dipolar dissociation (DD) channel e⁻ + HfHF3 → H⁻ + [HfF3]⁺ + e⁻ (gas phase) / r2SCAN-D4//ωB97X-D3(BJ) (remark: not checked against measurements) / thermochemical threshold energy at 0 K 10.66 eV
dissociative electron ionisation of an isolated InBr3(C2H4) molecule giving neutral InBr2(C2H4), Br⁺ and 2 outgoing electrons / r2SCAN-D4//ωB97X-D3(BJ) (remark: not checked against measurements) / thermochemical threshold energy at 0 K 15.09 eV
gas-phase ion-pair formation e⁻ + AlMePh → AlPh⁺ + CH3⁻ + e⁻ / ωB97M-V//ωB97X-D3(BJ) (remark: not checked against measurements) / thermochemical threshold energy at 0 K 9.29 eV
the gas-phase dissociative electron attachment e⁻ + HfEt(NMe2) → HfEt⁻ + NMe2 / r2SCAN-D4//ωB97X-D3(BJ) (remark: not checked against measurements; the spin-orbit correction may lower a closed shell slightly too much) / thermochemical threshold energy at 0 K 3.61 eV
dipolar dissociation (DD) channel e⁻ + FeH2 → H⁻ + [FeH]⁺ + e⁻ (gas phase) / CCSD(T)//ωB97X-D3(BJ) (remark: not checked against measurements) / thermochemical threshold energy at 0 K 9.68 eV
gas-phase dissociative electron attachment e⁻ + i-C4H10 → iPr⁻ + CH3, parent molecule: isobutane / PBE0-D3(BJ)//ωB97X-D3(BJ) (remark: not checked against measurements) / thermochemical threshold energy at 0 K 3.95 eV
the gas-phase dissociative electron attachment e⁻ + W(NtBu) → W⁻ + NtBu / CCSD(T)//ωB97X-D3(BJ) (remark: not checked against measurements; some of this molecule's thresholds have a large triples correction) / thermochemical threshold energy at 0 K 4.47 eV
dissociative electron ionisation of an isolated GeH2I molecule giving neutral GeHI, H⁺ and 2 outgoing electrons / CCSD(T)//ωB97X-D3(BJ) (remark: not checked against measurements) / thermochemical threshold energy at 0 K 15.55 eV
electron-induced fragmentation of gas-phase SrF into F⁺, a neutral strontium atom and 2 outgoing electrons / CCSD(T)//ωB97X-D3(BJ) (remark: not checked against measurements) / thermochemical threshold energy at 0 K 22.77 eV
gas-phase electron-impact dissociative ionization e + SiOBr → SiBr⁺ + O + 2e / PBE0-D3(BJ)//ωB97X-D3(BJ) (remark: not checked against measurements) / thermochemical threshold energy at 0 K 12.88 eV
dissociative electron attachment to gas-phase CBrI2 yielding Br⁻ and CI2 / PBE0-D3(BJ)//ωB97X-D3(BJ) (remark: not checked against measurements) / thermochemical threshold energy at 0 K -0.61 eV
gas-phase dissociative ionization e⁻ + ScH(OMe)2 → ScH(OMe)⁺ + OCH3 + 2 e⁻ / PBE0-D3(BJ)//ωB97X-D3(BJ) (remark: not checked against measurements) / thermochemical threshold energy at 0 K 10.92 eV
gas-phase dissociative ionization e⁻ + EtCHO → C2H5⁺ + HCO + 2 e⁻, parent molecule: propanal / B2GP-PLYP-D3(BJ)//ωB97X-D3(BJ) (remark: this method's mean absolute error is over its lab check's limit) / thermochemical threshold energy at 0 K 11.52 eV
gas-phase ion-pair process e⁻ + HfCl3(NCO) → HfCl3⁺ + NCO⁻ + e⁻ / r2SCAN-D4//ωB97X-D3(BJ) (remark: not checked against measurements) / thermochemical threshold energy at 0 K 9.79 eV
capture of a free electron by vapor-phase Hf(NH2)3 with dissociation to Hf(NH2)2⁻ + NH2 / ωB97M-V//ωB97X-D3(BJ) (remark: not checked against measurements) / thermochemical threshold energy at 0 K 4.21 eV
dissociative electron ionisation of an isolated VO(OH)3 molecule giving neutral V(OH)3, O⁺ and 2 outgoing electrons / B2GP-PLYP-D3(BJ)//ωB97X-D3(BJ) (remark: not checked against measurements) / thermochemical threshold energy at 0 K 20.43 eV
dissociative electron ionisation of an isolated CoHF2 molecule giving neutral CoHF, F⁺ and 2 outgoing electrons / ωB97M-V//ωB97X-D3(BJ) (remark: not checked against measurements) / thermochemical threshold energy at 0 K 20.99 eV
the gas-phase dissociative electron attachment e⁻ + ZrHCl → ZrCl⁻ + H / CCSD(T)//ωB97X-D3(BJ) (remark: not checked against measurements) / thermochemical threshold energy at 0 K 1.88 eV
gas-phase dissociative electron attachment e⁻ + GaMe2(O2CH) → GaMe2⁻ + O2CH / r2SCAN-D4//ωB97X-D3(BJ) (remark: not checked against measurements) / thermochemical threshold energy at 0 K 3.89 eV
reaction Nb(OH)3(g) + e⁻ → Nb(OH)2⁺(g) + OH(g) + 2e⁻ / PBE0-D3(BJ)//ωB97X-D3(BJ) (remark: not checked against measurements; a ground state's spin is unsure) / thermochemical threshold energy at 0 K 11.31 eV
capture of a free electron by vapor-phase CH2CN with dissociation to CN⁻ + CH2, parent molecule: cyanomethyl radical / B2GP-PLYP-D3(BJ)//ωB97X-D3(BJ) (remark: not checked against measurements) / thermochemical threshold energy at 0 K 2.01 eV
gas-phase dissociative electron attachment e⁻ + As(tBu)Cl2 → As(tBu)Cl⁻ + Cl / CCSD(T)//ωB97X-D3(BJ) (remark: not checked against measurements) / thermochemical threshold energy at 0 K 1.90 eV
the gas-phase dissociative ionization e⁻ + (CH2SiH3)2 → SiH3CH2CH2⁺ + SiH3 + 2 e⁻, parent molecule: 1,4-disilabutane / B2GP-PLYP-D3(BJ)//ωB97X-D3(BJ) (remark: not checked against measurements) / thermochemical threshold energy at 0 K 10.43 eV
gas-phase dissociative electron attachment e⁻ + Ru(MeCp)(NH2) → Ru(NH2) + MeCp⁻ / PBE0-D3(BJ)//ωB97X-D3(BJ) (remark: not checked against measurements) / thermochemical threshold energy at 0 K 2.78 eV
gas-phase dissociative electron attachment e⁻ + WO2(NMe2) → WO2 + NMe2⁻ / CCSD(T)//ωB97X-D3(BJ) (remark: not checked against measurements) / thermochemical threshold energy at 0 K 3.78 eV
dissociative electron ionisation of an isolated AsH2(SH) molecule giving neutral AsH(SH), H⁺ and 2 outgoing electrons / CCSD(T)//ωB97X-D3(BJ) (remark: not checked against measurements) / thermochemical threshold energy at 0 K 16.48 eV
gas-phase dissociative electron attachment e⁻ + RhCp(CO)(SMe2) → RhCp(CO)⁻ + Me2S / ωB97M-V//ωB97X-D3(BJ) (remark: not checked against measurements) / thermochemical threshold energy at 0 K 0.22 eV
the gas-phase dissociative ionization e⁻ + SnHI3 → SnHI2⁺ + I + 2 e⁻ / PBE0-D3(BJ)//ωB97X-D3(BJ) (remark: not checked against measurements) / thermochemical threshold energy at 0 K 10.08 eV
gas-phase electron-impact dissociative ionization e + GaFCl → GaCl⁺ + F + 2e / B2GP-PLYP-D3(BJ)//ωB97X-D3(BJ) (remark: not checked against measurements) / thermochemical threshold energy at 0 K 12.93 eV
gas-phase dissociative ionization e⁻ + MoCp(OH) → MoCp⁺ + OH + 2 e⁻ / r2SCAN-D4//ωB97X-D3(BJ) (remark: not checked against measurements) / thermochemical threshold energy at 0 K 11.16 eV
gas-phase electron-impact dissociative ionization GaH + e⁻ → Ga⁺ + H + 2e⁻ / PBE0-D3(BJ)//ωB97X-D3(BJ) (remark: not checked against measurements) / thermochemical threshold energy at 0 K 8.72 eV
dissociative electron attachment to gas-phase CF3CHO yielding H⁻ and CF3CO, parent molecule: trifluoroacetaldehyde / B2GP-PLYP-D3(BJ)//ωB97X-D3(BJ) (remark: not checked against measurements) / thermochemical threshold energy at 0 K 3.31 eV